Relaxed structures from a DFT study of these cases:
- HfCl4 adsorbed on a full inhibitor layer of (dimethylamino)trimethylsilane (bound by SiMe3(NMe2) → SiC5H14N* + ½ H2; 1.9 per nm²) on bare cubic TaN(100), distorted
- the reaction [C5H14NSi]* + HfCl4 → Cl* + [C5H14NSi]HfCl3* at a full inhibitor layer of (dimethylamino)trimethylsilane (bound by SiMe3(NMe2) → SiC5H14N* + ½ H2; 1.9 per nm²) on bare cubic TaN(100), distorted
- HfCl4 adsorbed on a full inhibitor layer of (dimethylamino)trimethylsilane (bound by SiMe3(NMe2) → SiC5H14N* + ½ H2; 1.9 per nm²), less one molecule per cell, on bare cubic TaN(100), distorted
- the reaction HfCl4 → HfCl3* + Cl* at a full inhibitor layer of (dimethylamino)trimethylsilane (bound by SiMe3(NMe2) → SiC5H14N* + ½ H2; 1.9 per nm²), less one molecule per cell, on bare cubic TaN(100), distorted

They can include metastable forms and reference structures, such as a clean host or a free molecule. Learned potentials proposed many of the starting structures, and made any amorphous part.

A slab (C15Cl4H42HfN51Si3Ta48), relaxed in r2SCAN+rVV10 with the first 32 atoms held:
164
Lattice="12.4087 0 0 0 12.4087 0 0 0 25" pbc="T T F"
N 0 0 6
N 3.102 0 6
N 6.204 0 6
N 9.306 0 6
Ta 1.551 1.551 6
Ta 4.653 1.551 6
Ta 7.755 1.551 6
Ta 10.858 1.551 6
N 0 3.102 6
N 3.102 3.102 6
N 6.204 3.102 6
N 9.306 3.102 6
Ta 1.551 4.653 6
Ta 4.653 4.653 6
Ta 7.755 4.653 6
Ta 10.858 4.653 6
N 0 6.204 6
N 3.102 6.204 6
N 6.204 6.204 6
N 9.306 6.204 6
Ta 1.551 7.755 6
Ta 4.653 7.755 6
Ta 7.755 7.755 6
Ta 10.858 7.755 6
N 0 9.306 6
N 3.102 9.306 6
N 6.204 9.306 6
N 9.306 9.306 6
Ta 1.551 10.858 6
Ta 4.653 10.858 6
Ta 7.755 10.858 6
Ta 10.858 10.858 6
N 4.657 1.33 8.068
N 10.832 1.367 8.137
N 1.578 1.712 8.085
N 7.76 1.697 8.098
Ta 3.292 3.064 8.114
Ta 9.449 3.094 8.124
N 1.56 4.443 8.084
N 4.586 4.809 8.116
N 10.884 4.794 8.097
Ta 2.88 6.21 8.139
Ta 9.154 6.163 8.123
N 4.587 7.591 8.081
N 10.835 7.559 8.145
N 1.557 7.948 8.074
N 7.75 7.875 8.119
Ta 3.268 9.347 8.143
Ta 9.444 9.291 8.132
N 1.516 10.663 8.083
N 7.749 10.659 8.096
N 4.662 11.044 8.091
N 10.867 11.003 8.084
Ta 2.916 12.379 8.14
Ta 9.149 12.372 8.122
Ta 0.148 0.025 8.231
Ta 6.049 3.113 8.233
N 7.743 4.471 8.232
Ta 6.05 9.324 8.231
Ta 12.291 3.025 8.3
Ta 6.264 6.144 8.257
Ta 0.147 6.223 8.252
Ta 12.269 9.238 8.307
Ta 6.347 12.342 8.299
Ta 7.698 1.428 10.178
Ta 4.709 1.602 10.154
Ta 10.885 4.548 10.176
Ta 1.485 4.712 10.171
Ta 7.637 7.624 10.221
Ta 4.743 7.685 10.188
Ta 10.897 10.738 10.171
Ta 1.48 10.894 10.164
N 3.104 3.097 10.27
N 9.282 3.084 10.335
Ta 4.738 4.691 10.32
N 9.299 6.16 10.348
N 3.116 9.27 10.332
N 9.28 9.255 10.343
Ta 4.755 10.82 10.313
N 3.096 12.392 10.335
N 9.341 12.398 10.336
Ta 1.458 1.555 10.382
Ta 11.005 1.605 10.357
Ta 7.592 4.726 10.391
N 3.096 6.191 10.365
Ta 1.487 7.743 10.406
Ta 10.981 7.812 10.374
Ta 7.656 10.924 10.422
N 6.255 3.039 10.512
N 12.328 6.149 10.545
N 6.262 9.258 10.504
N 12.352 12.348 10.521
N 6.105 0.05 10.577
N 0.068 3.188 10.622
N 0.072 9.362 10.648
N 6.13 6.435 11.321
H 10.093 12.096 12.55
C 1.574 1.4 12.593
C 1.571 7.463 12.603
H 4.212 8.604 12.559
N 4.727 10.65 12.649
H 4.745 1.198 12.712
H 9.433 6.385 12.727
H 2.635 10.46 12.706
C 7.625 11.119 12.655
H 1.581 0.335 12.84
N 11.066 1.549 12.76
Cl 4.324 4.143 12.797
H 1.761 6.405 12.824
N 10.978 7.824 12.752
H 9.06 8.677 12.824
H 8.995 1.945 12.884
H 0.273 4.508 12.892
H 11.067 5.719 12.872
H 5.938 8.939 12.912
H 10.375 9.852 12.888
H 3.247 12.113 12.915
H 2.519 1.821 12.961
H 10.035 3.363 13.007
Cl 7.698 4.301 13.036
H 2.447 7.98 13.013
H 8.339 11.89 12.965
H 11.796 11.999 13.016
H 6.395 1.661 13.102
C 4.914 9.257 13.093
H 7.96 10.2 13.147
C 10.872 0.138 13.163
C 10.405 6.525 13.186
C 10.049 8.868 13.229
H 0.531 10.499 13.169
C 3.418 11.075 13.162
C 9.936 2.32 13.296
Hf 5.943 5.964 13.271
C 5.574 1.008 13.406
Si 6.059 11.604 13.464
Si 0.215 2.09 13.577
Si 0.184 8.062 13.621
C 0.287 3.93 13.816
C 0.389 9.87 14.047
H 10.577 0.062 14.215
H 4.689 9.15 14.155
H 3.352 10.939 14.248
H 1.233 4.149 14.323
H 10.278 6.483 14.27
H 9.974 8.876 14.323
H 5.227 1.356 14.384
H 9.878 2.254 14.39
H 11.89 4.285 14.462
Cl 7.433 7.317 14.565
H 11.97 10.266 14.636
H 1.288 9.944 14.664
Cl 4.184 6.629 14.793
C 0.17 1.394 15.324
H 0.018 6.171 15.285
C 0.055 7.258 15.309
C 6.058 11.132 15.28
H 0.298 0.311 15.353
H 6.394 10.108 15.452
H 0.966 7.534 15.849
H 5.094 11.27 15.776
H 6.769 11.795 15.785
H 11.675 1.648 15.884
H 1.012 1.834 15.867
H 11.614 7.622 15.893

A slab (C15Cl4H42HfN51Si3Ta48), relaxed in r2SCAN+rVV10 with the first 32 atoms held:
164
Lattice="12.4087 0 0 0 12.4087 0 0 0 25" pbc="T T F"
N 0 0 6
N 3.102 0 6
N 6.204 0 6
N 9.306 0 6
Ta 1.551 1.551 6
Ta 4.653 1.551 6
Ta 7.755 1.551 6
Ta 10.858 1.551 6
N 0 3.102 6
N 3.102 3.102 6
N 6.204 3.102 6
N 9.306 3.102 6
Ta 1.551 4.653 6
Ta 4.653 4.653 6
Ta 7.755 4.653 6
Ta 10.858 4.653 6
N 0 6.204 6
N 3.102 6.204 6
N 6.204 6.204 6
N 9.306 6.204 6
Ta 1.551 7.755 6
Ta 4.653 7.755 6
Ta 7.755 7.755 6
Ta 10.858 7.755 6
N 0 9.306 6
N 3.102 9.306 6
N 6.204 9.306 6
N 9.306 9.306 6
Ta 1.551 10.858 6
Ta 4.653 10.858 6
Ta 7.755 10.858 6
Ta 10.858 10.858 6
N 4.66 1.335 8.069
N 10.831 1.364 8.136
N 1.587 1.704 8.086
N 7.769 1.713 8.096
Ta 3.296 3.067 8.112
Ta 9.466 3.093 8.123
N 1.567 4.447 8.084
N 4.593 4.813 8.117
N 10.885 4.801 8.096
Ta 2.891 6.215 8.138
Ta 9.151 6.175 8.125
N 4.594 7.603 8.082
N 10.841 7.554 8.143
N 1.56 7.95 8.076
N 7.751 7.885 8.121
Ta 9.455 9.283 8.129
Ta 3.264 9.355 8.141
N 1.509 10.668 8.083
N 7.759 10.659 8.094
N 4.677 11.045 8.092
N 10.859 11.008 8.087
Ta 2.93 12.372 8.139
Ta 9.143 12.38 8.123
Ta 0.142 0.031 8.249
Ta 6.06 3.12 8.236
N 7.754 4.476 8.226
Ta 6.06 9.331 8.246
Ta 12.297 3.026 8.286
Ta 0.15 6.227 8.26
Ta 6.27 6.153 8.258
Ta 12.267 9.243 8.299
Ta 6.358 12.354 8.286
Ta 7.708 1.439 10.173
Ta 4.719 1.615 10.153
Ta 10.902 4.559 10.171
Ta 1.498 4.723 10.17
Ta 7.648 7.631 10.225
Ta 4.751 7.702 10.193
Ta 10.912 10.748 10.172
Ta 1.496 10.909 10.164
N 3.112 3.101 10.267
N 9.294 3.092 10.33
Ta 4.747 4.693 10.319
N 9.308 6.164 10.349
N 3.121 9.276 10.334
N 9.291 9.263 10.339
Ta 4.761 10.82 10.314
N 3.11 12.403 10.336
N 9.346 12.404 10.336
Ta 1.466 1.542 10.384
Ta 11.01 1.601 10.354
Ta 7.603 4.726 10.388
N 3.109 6.196 10.366
Ta 1.495 7.738 10.408
Ta 10.986 7.808 10.368
Ta 7.664 10.921 10.417
N 6.266 3.044 10.518
N 6.272 9.262 10.517
N 12.357 12.346 10.542
N 6.116 0.055 10.564
N 0.083 3.184 10.604
N 12.338 6.15 10.558
N 0.086 9.361 10.636
N 6.137 6.448 11.327
C 1.581 1.401 12.595
C 1.58 7.464 12.606
H 4.215 8.612 12.564
N 4.735 10.657 12.649
H 10.1 12.104 12.555
H 4.762 1.204 12.702
H 9.436 6.392 12.729
N 10.984 7.828 12.749
H 2.642 10.476 12.705
C 7.634 11.121 12.651
N 11.072 1.559 12.757
Cl 4.335 4.147 12.796
H 1.771 6.409 12.833
H 9.065 8.68 12.823
H 1.588 0.339 12.854
H 9.003 1.961 12.882
H 0.28 4.515 12.871
H 11.069 5.723 12.872
H 5.942 8.943 12.918
H 10.38 9.857 12.882
H 3.261 12.126 12.913
H 2.525 1.827 12.96
H 10.046 3.377 12.994
Cl 7.707 4.31 13.035
H 2.453 7.986 13.015
H 8.35 11.89 12.96
H 11.799 12.01 13.033
H 6.41 1.667 13.102
C 4.918 9.265 13.097
H 7.965 10.202 13.145
C 10.876 0.151 13.17
C 10.409 6.53 13.186
C 10.055 8.873 13.226
H 0.531 10.502 13.153
C 3.427 11.088 13.161
C 9.945 2.336 13.29
Hf 5.951 5.971 13.273
C 5.587 1.014 13.401
Si 6.07 11.61 13.461
Si 0.221 2.1 13.572
Si 0.19 8.067 13.618
C 0.299 3.942 13.797
C 0.394 9.877 14.035
H 10.574 0.083 14.22
H 4.691 9.16 14.159
H 3.36 10.953 14.246
H 1.249 4.162 14.297
H 10.284 6.49 14.271
H 9.982 8.883 14.32
H 5.234 1.362 14.376
H 9.889 2.278 14.385
H 11.908 4.303 14.447
Cl 7.441 7.324 14.57
H 1.296 9.956 14.647
H 11.976 10.274 14.626
Cl 4.19 6.635 14.793
C 0.174 1.418 15.324
H 0.025 6.182 15.289
C 0.061 7.269 15.309
C 6.07 11.14 15.277
H 0.298 0.334 15.361
H 6.404 10.115 15.45
H 0.971 7.548 15.848
H 5.106 11.279 15.774
H 6.782 11.802 15.781
H 11.68 1.679 15.882
H 1.018 1.859 15.863
H 11.618 7.633 15.891

A slab (C10Cl4H28HfN50Si2Ta48), relaxed in r2SCAN+rVV10 with the first 32 atoms held:
143
Lattice="12.4087 0 0 0 12.4087 0 0 0 22.5" pbc="T T F"
N 0 0 6
N 3.102 0 6
N 6.204 0 6
N 9.306 0 6
Ta 1.551 1.551 6
Ta 4.653 1.551 6
Ta 7.755 1.551 6
Ta 10.858 1.551 6
N 0 3.102 6
N 3.102 3.102 6
N 6.204 3.102 6
N 9.306 3.102 6
Ta 1.551 4.653 6
Ta 4.653 4.653 6
Ta 7.755 4.653 6
Ta 10.858 4.653 6
N 0 6.204 6
N 3.102 6.204 6
N 6.204 6.204 6
N 9.306 6.204 6
Ta 1.551 7.755 6
Ta 4.653 7.755 6
Ta 7.755 7.755 6
Ta 10.858 7.755 6
N 0 9.306 6
N 3.102 9.306 6
N 6.204 9.306 6
N 9.306 9.306 6
Ta 1.551 10.858 6
Ta 4.653 10.858 6
Ta 7.755 10.858 6
Ta 10.858 10.858 6
N 4.651 1.34 8.084
N 10.865 1.379 8.146
N 1.597 1.717 8.138
N 7.745 1.71 8.113
Ta 9.461 3.081 8.137
N 1.587 4.482 8.1
N 4.587 4.835 8.112
N 10.856 4.807 8.091
Ta 9.138 6.193 8.1
N 4.608 7.585 8.089
N 10.827 7.572 8.131
N 7.754 7.913 8.11
N 1.534 7.953 8.074
Ta 9.447 9.307 8.13
N 1.543 10.655 8.079
N 7.757 10.687 8.089
N 4.628 11.036 8.106
N 10.853 11.029 8.096
Ta 2.914 12.387 8.123
Ta 9.149 12.403 8.109
Ta 0.154 0.021 8.241
Ta 3.292 3.091 8.153
Ta 6.059 3.102 8.214
N 7.758 4.462 8.153
Ta 2.869 6.236 8.155
Ta 6.278 6.184 8.209
Ta 3.275 9.31 8.153
Ta 6.055 9.336 8.24
Ta 12.343 3.085 8.267
Ta 0.143 6.225 8.25
Ta 12.267 9.261 8.297
Ta 6.325 12.348 8.302
Ta 7.655 1.472 10.196
Ta 4.686 1.627 10.177
Ta 10.9 4.576 10.189
Ta 4.771 4.728 10.231
Ta 7.618 4.717 10.245
Ta 7.638 7.596 10.212
Ta 4.785 7.665 10.194
Ta 10.909 10.762 10.176
Ta 1.477 10.954 10.164
N 3.075 0.018 10.308
N 9.324 0.008 10.299
Ta 1.398 1.612 10.326
Ta 10.908 1.627 10.318
Ta 1.458 4.594 10.311
N 3.1 6.183 10.341
N 9.297 6.18 10.327
Ta 10.975 7.822 10.343
N 3.131 9.298 10.326
N 9.293 9.29 10.334
Ta 4.784 10.791 10.326
N 3.134 3.118 10.375
N 9.255 3.108 10.372
Ta 1.475 7.791 10.395
Ta 7.676 10.952 10.405
N 12.357 6.171 10.523
N 6.295 9.247 10.493
N 12.329 12.383 10.53
N 6.088 0.057 10.586
N 6.232 3.098 10.608
N 0.071 9.391 10.597
N 6.191 6.188 10.935
N 12.217 3.264 11.176
H 4.274 8.464 12.529
H 10.007 5.809 12.616
C 1.533 7.881 12.618
C 7.695 11.03 12.634
N 10.93 7.721 12.716
H 2.677 10.547 12.675
N 4.8 10.521 12.705
H 4.892 1.168 12.801
H 8.831 7.956 12.842
H 12.021 10.821 12.831
Cl 1.706 1.175 12.916
Cl 10.564 1.324 12.932
H 2.268 8.656 12.854
H 5.998 8.77 12.881
H 9.757 9.459 12.947
Cl 1.902 4.564 12.972
H 11.763 5.8 12.968
H 7.93 10.022 12.985
H 8.511 11.674 12.988
Hf 0.073 2.893 13.115
H 1.924 6.963 13.057
C 4.982 9.099 13.084
C 10.818 6.309 13.155
C 9.742 8.417 13.246
C 3.507 10.972 13.248
H 3.448 12.048 13.184
H 6.548 1.527 13.269
C 5.683 0.902 13.512
Si 0.033 8.396 13.534
Si 6.153 11.49 13.497
C 12.205 10.246 13.742
H 4.754 8.948 14.144
H 10.602 6.247 14.223
H 0.709 10.658 14.186
H 9.696 8.349 14.34
H 3.383 10.666 14.294
H 11.394 10.463 14.442
H 5.329 1.203 14.502
Cl 11.594 3.788 15.136
H 0.279 6.657 15.324
C 0.047 7.723 15.285
C 6.183 10.969 15.302
H 6.532 9.944 15.445
H 11.529 7.891 15.84
H 0.841 8.247 15.827
H 5.222 11.08 15.81
H 6.892 11.623 15.819

A slab (C10Cl4H28HfN50Si2Ta48), relaxed in r2SCAN+rVV10 with the first 32 atoms held:
143
Lattice="12.4087 0 0 0 12.4087 0 0 0 22.5" pbc="T T F"
N 0 0 6
N 3.102 0 6
N 6.204 0 6
N 9.306 0 6
Ta 1.551 1.551 6
Ta 4.653 1.551 6
Ta 7.755 1.551 6
Ta 10.858 1.551 6
N 0 3.102 6
N 3.102 3.102 6
N 6.204 3.102 6
N 9.306 3.102 6
Ta 1.551 4.653 6
Ta 4.653 4.653 6
Ta 7.755 4.653 6
Ta 10.858 4.653 6
N 0 6.204 6
N 3.102 6.204 6
N 6.204 6.204 6
N 9.306 6.204 6
Ta 1.551 7.755 6
Ta 4.653 7.755 6
Ta 7.755 7.755 6
Ta 10.858 7.755 6
N 0 9.306 6
N 3.102 9.306 6
N 6.204 9.306 6
N 9.306 9.306 6
Ta 1.551 10.858 6
Ta 4.653 10.858 6
Ta 7.755 10.858 6
Ta 10.858 10.858 6
Ta 9.143 0.003 8.111
N 4.65 1.347 8.087
N 10.866 1.382 8.144
N 1.596 1.72 8.137
N 7.746 1.719 8.11
Ta 9.467 3.087 8.14
N 1.587 4.491 8.102
N 4.595 4.84 8.116
N 10.865 4.81 8.09
Ta 9.14 6.189 8.102
N 4.624 7.583 8.089
N 10.832 7.57 8.131
N 7.76 7.914 8.109
N 1.531 7.953 8.075
Ta 3.273 9.298 8.15
Ta 9.456 9.302 8.128
N 1.554 10.658 8.082
N 7.769 10.687 8.088
N 4.621 11.03 8.109
N 10.844 11.035 8.097
Ta 2.915 12.395 8.119
Ta 0.15 0.023 8.244
Ta 3.289 3.099 8.15
Ta 6.064 3.105 8.219
N 7.758 4.461 8.151
Ta 2.879 6.24 8.153
Ta 6.288 6.185 8.212
Ta 12.346 3.087 8.269
Ta 0.146 6.229 8.263
Ta 6.064 9.339 8.251
Ta 12.268 9.268 8.289
Ta 6.325 12.35 8.29
Ta 7.654 1.483 10.192
Ta 4.69 1.632 10.179
Ta 10.9 4.582 10.191
Ta 4.768 4.709 10.229
Ta 7.629 4.7 10.242
Ta 7.651 7.598 10.209
Ta 4.786 7.684 10.192
Ta 10.918 10.764 10.175
Ta 1.477 10.966 10.165
N 3.078 0.021 10.303
N 9.325 0.01 10.296
Ta 1.403 1.607 10.326
Ta 10.905 1.625 10.32
Ta 1.461 4.598 10.314
N 3.108 6.184 10.339
N 9.303 6.181 10.329
Ta 10.985 7.818 10.342
N 3.138 9.303 10.326
N 9.303 9.293 10.33
Ta 4.792 10.78 10.327
N 3.135 3.116 10.378
N 9.257 3.108 10.379
Ta 1.487 7.782 10.394
Ta 7.684 10.95 10.401
N 12.363 6.17 10.533
N 6.31 9.244 10.505
N 12.328 12.385 10.538
N 6.093 0.054 10.576
N 6.233 3.097 10.629
N 0.083 9.389 10.589
N 6.191 6.184 10.894
N 12.211 3.269 11.183
H 4.282 8.459 12.53
H 10.001 5.815 12.624
C 1.546 7.877 12.616
C 7.706 11.029 12.63
N 10.938 7.72 12.716
H 2.689 10.539 12.679
N 4.811 10.515 12.706
H 4.916 1.166 12.799
H 8.842 7.97 12.84
H 2.277 8.656 12.848
H 12.02 10.815 12.834
Cl 1.708 1.172 12.917
Cl 10.561 1.327 12.934
H 6.004 8.763 12.893
H 9.778 9.466 12.945
Cl 1.904 4.562 12.974
H 11.759 5.793 12.967
H 7.943 10.02 12.977
H 8.522 11.673 12.985
Hf 0.075 2.891 13.116
H 1.942 6.963 13.059
C 4.987 9.094 13.088
C 10.819 6.31 13.158
C 9.756 8.425 13.244
C 3.519 10.973 13.245
H 3.46 12.048 13.163
H 6.563 1.52 13.296
C 5.694 0.893 13.52
Si 0.045 8.391 13.533
Si 6.166 11.483 13.498
C 12.22 10.241 13.742
H 4.753 8.945 14.147
H 10.608 6.252 14.227
H 0.731 10.654 14.17
H 9.708 8.357 14.338
H 3.397 10.684 14.296
H 5.324 1.186 14.507
H 11.42 10.458 14.455
Cl 11.597 3.784 15.138
H 0.287 6.648 15.321
C 0.062 7.716 15.283
C 6.201 10.954 15.3
H 6.553 9.93 15.438
H 11.546 7.889 15.841
H 0.861 8.235 15.821
H 5.24 11.06 15.811
H 6.909 11.608 15.819

A slab (C10H28N50Si2Ta48), relaxed in r2SCAN+rVV10 with the first 32 atoms held:
138
Lattice="12.4087 0 0 0 12.4087 0 0 0 22.5" pbc="T T F"
N 0 0 6
N 3.102 0 6
N 6.204 0 6
N 9.306 0 6
Ta 1.551 1.551 6
Ta 4.653 1.551 6
Ta 7.755 1.551 6
Ta 10.858 1.551 6
N 0 3.102 6
N 3.102 3.102 6
N 6.204 3.102 6
N 9.306 3.102 6
Ta 1.551 4.653 6
Ta 4.653 4.653 6
Ta 7.755 4.653 6
Ta 10.858 4.653 6
N 0 6.204 6
N 3.102 6.204 6
N 6.204 6.204 6
N 9.306 6.204 6
Ta 1.551 7.755 6
Ta 4.653 7.755 6
Ta 7.755 7.755 6
Ta 10.858 7.755 6
N 0 9.306 6
N 3.102 9.306 6
N 6.204 9.306 6
N 9.306 9.306 6
Ta 1.551 10.858 6
Ta 4.653 10.858 6
Ta 7.755 10.858 6
Ta 10.858 10.858 6
N 4.648 1.34 8.082
N 1.619 1.725 8.118
N 7.783 1.69 8.115
Ta 3.304 3.091 8.149
Ta 9.469 3.098 8.115
N 1.59 4.491 8.101
N 4.589 4.833 8.116
N 10.853 4.827 8.113
Ta 9.138 6.194 8.103
N 4.592 7.578 8.089
N 10.803 7.614 8.125
N 7.762 7.92 8.122
N 1.547 7.968 8.058
N 1.531 10.662 8.089
N 7.703 10.676 8.084
N 4.649 11.046 8.094
N 10.9 11.027 8.103
Ta 9.166 12.345 8.131
Ta 2.918 12.378 8.141
Ta 0.149 0.017 8.205
N 10.832 1.366 8.155
Ta 6.071 3.092 8.215
Ta 12.331 3.084 8.216
N 7.765 4.46 8.158
Ta 2.867 6.245 8.161
Ta 6.279 6.185 8.209
Ta 0.131 6.254 8.22
Ta 3.276 9.324 8.168
Ta 6.036 9.321 8.24
Ta 9.419 9.364 8.157
Ta 12.281 9.265 8.323
Ta 6.339 12.355 8.307
Ta 7.684 1.466 10.2
Ta 1.418 1.634 10.233
Ta 4.691 1.64 10.18
Ta 1.43 4.539 10.218
Ta 10.964 4.509 10.206
Ta 4.762 4.743 10.231
Ta 7.62 7.608 10.222
Ta 4.773 7.655 10.199
Ta 10.898 10.78 10.198
Ta 1.457 10.935 10.183
Ta 10.98 1.641 10.252
Ta 7.61 4.745 10.251
N 9.288 6.181 10.323
Ta 10.958 7.813 10.337
Ta 4.744 10.816 10.317
N 3.057 0.033 10.357
N 9.343 0.027 10.359
N 3.121 3.13 10.419
N 9.305 3.09 10.366
N 3.084 6.173 10.358
Ta 1.48 7.777 10.388
N 3.114 9.289 10.352
N 9.282 9.282 10.356
Ta 7.665 10.956 10.414
N 12.366 6.143 10.484
N 6.265 9.26 10.5
N 12.369 0.016 10.605
N 6.083 0.071 10.575
N 6.244 3.105 10.592
N 0.052 9.377 10.64
N 12.407 3.103 10.954
N 6.186 6.195 10.957
H 4.213 8.569 12.547
H 9.889 5.739 12.579
C 1.49 7.593 12.621
N 10.905 7.594 12.734
N 4.697 10.63 12.69
C 7.63 11.112 12.655
H 4.719 1.21 12.768
H 2.602 10.401 12.758
H 11.64 5.603 12.9
H 1.665 6.538 12.879
H 8.813 7.891 12.858
H 5.918 8.907 12.937
H 12.186 10.642 12.912
H 3.156 12.078 12.909
H 2.352 8.132 13.035
H 9.777 9.366 12.978
H 8.409 11.821 12.972
H 6.386 1.651 13.121
C 10.734 6.168 13.124
C 4.892 9.222 13.112
H 7.917 10.145 13.085
C 3.37 11.05 13.193
C 9.736 8.321 13.269
C 5.564 1.006 13.44
Si 6.057 11.598 13.466
Si 0.032 8.19 13.556
C 12.297 10.041 13.816
H 10.525 6.084 14.195
H 4.645 9.095 14.171
H 0.795 10.383 14.325
H 3.312 10.95 14.284
H 5.251 1.335 14.436
H 9.682 8.244 14.363
H 11.462 10.272 14.483
H 0.204 6.424 15.341
C 0.01 7.497 15.307
C 6.068 11.125 15.288
H 6.415 10.104 15.46
H 5.105 11.251 15.789
H 6.777 11.791 15.79
H 11.494 7.697 15.854
H 0.818 7.987 15.859

A slab (C10Cl4H28HfN50Si2Ta48), relaxed in r2SCAN+rVV10 with the first 32 atoms held:
143
Lattice="12.4087 0 0 0 12.4087 0 0 0 22.5" pbc="T T F"
N 0 0 6
N 3.102 0 6
N 6.204 0 6
N 9.306 0 6
Ta 1.551 1.551 6
Ta 4.653 1.551 6
Ta 7.755 1.551 6
Ta 10.858 1.551 6
N 0 3.102 6
N 3.102 3.102 6
N 6.204 3.102 6
N 9.306 3.102 6
Ta 1.551 4.653 6
Ta 4.653 4.653 6
Ta 7.755 4.653 6
Ta 10.858 4.653 6
N 0 6.204 6
N 3.102 6.204 6
N 6.204 6.204 6
N 9.306 6.204 6
Ta 1.551 7.755 6
Ta 4.653 7.755 6
Ta 7.755 7.755 6
Ta 10.858 7.755 6
N 0 9.306 6
N 3.102 9.306 6
N 6.204 9.306 6
N 9.306 9.306 6
Ta 1.551 10.858 6
Ta 4.653 10.858 6
Ta 7.755 10.858 6
Ta 10.858 10.858 6
N 10.866 4.79 8.038
Ta 9.172 0.027 8.117
N 4.63 1.336 8.09
N 1.569 1.723 8.103
N 7.714 1.707 8.11
Ta 3.276 3.115 8.142
N 7.696 4.44 8.137
N 1.581 4.536 8.139
N 4.639 4.844 8.098
Ta 9.115 6.168 8.089
N 4.655 7.578 8.078
N 10.777 7.568 8.138
N 1.575 7.949 8.081
N 7.768 7.914 8.093
Ta 3.28 9.303 8.142
Ta 9.463 9.319 8.14
N 1.543 10.648 8.095
N 7.774 10.703 8.086
N 4.63 11.029 8.1
N 10.865 11.03 8.105
Ta 2.91 12.381 8.12
Ta 0.143 0.028 8.239
N 10.885 1.427 8.193
Ta 6.004 3.098 8.242
Ta 9.442 3.084 8.159
Ta 0.155 6.245 8.155
Ta 2.894 6.219 8.155
Ta 6.06 9.338 8.249
Ta 6.307 6.172 8.262
Ta 12.281 9.244 8.302
Ta 6.321 12.342 8.304
Ta 12.37 3.097 8.351
Ta 7.699 1.481 10.185
Ta 4.702 1.6 10.189
Ta 7.596 4.672 10.226
Ta 10.698 4.659 10.184
Ta 7.684 7.648 10.179
Ta 4.751 7.78 10.175
Ta 10.936 10.789 10.186
Ta 1.488 10.887 10.172
N 9.358 0.046 10.313
Ta 1.578 1.457 10.328
N 3.064 3.106 10.338
N 3.086 6.207 10.291
Ta 10.972 7.862 10.345
Ta 4.801 10.78 10.34
N 3.171 12.302 10.306
N 9.203 3.066 10.391
Ta 4.625 4.666 10.373
N 9.252 6.233 10.374
N 12.378 6.176 10.385
Ta 1.507 7.717 10.388
N 3.133 9.293 10.356
N 9.304 9.303 10.353
Ta 7.71 10.944 10.411
Ta 11.03 1.747 10.462
Ta 1.147 4.3 10.511
N 6.344 9.263 10.498
N 12.354 12.374 10.51
N 6.13 0.05 10.588
N 6.242 3.071 10.567
N 6.169 6.224 10.648
N 0.086 9.356 10.607
N 11.708 3.737 11.568
H 4.491 8.269 12.494
C 1.53 7.561 12.603
C 7.71 11.079 12.638
H 4.73 0.978 12.741
H 9.84 6.002 12.737
N 10.982 7.791 12.743
H 2.773 10.056 12.748
N 4.859 10.365 12.71
Cl 4.447 4.607 12.776
H 6.203 8.706 12.799
H 0.088 10.801 12.798
Cl 2.011 1.066 12.875
Hf 0.319 2.776 12.944
H 1.56 6.495 12.872
H 8.921 8.221 12.884
H 9.972 9.64 12.943
Cl 10.772 1.241 13.008
H 11.584 5.771 12.972
H 2.468 7.963 13.004
C 5.173 8.955 13.034
H 8.056 10.125 13.042
H 8.451 11.824 12.957
H 6.341 1.494 13.238
C 10.736 6.403 13.215
H 3.297 11.677 13.228
C 9.873 8.607 13.267
C 3.529 10.624 13.292
C 5.527 0.803 13.472
Si 0.151 8.335 13.538
Si 6.133 11.436 13.5
C 0.122 10.204 13.711
H 4.981 8.749 14.092
H 10.583 6.386 14.298
H 3.491 10.316 14.344
H 1.013 10.51 14.265
H 11.679 10.508 14.326
H 5.114 1.103 14.439
H 9.835 8.574 14.363
Cl 0.773 4.108 14.845
C 0.104 7.768 15.325
C 6.208 10.931 15.306
H 0.2 6.689 15.438
H 6.605 9.924 15.452
H 0.966 8.222 15.825
H 5.247 11.002 15.822
H 6.891 11.619 15.812
H 11.624 8.101 15.868
